Sr$_3$Sn$_2$O$_7$ (100) contacted by YPt$_3$ (100) by r²SCAN+rVV10 with HSE06 band edges (remark: this method failed a lab check: a barrier's change between two metals on one substrate) -> electron barrier 0.150 eV, hole barrier 3.98 eV
Fm-3m Al(100) on P-43m Cu3TaS4(100) by r²SCAN+rVV10 with HSE06 band edges (remark: this method failed a lab check: a barrier's change between two metals on one substrate) -> electron barrier 0.923 eV, hole barrier 1.92 eV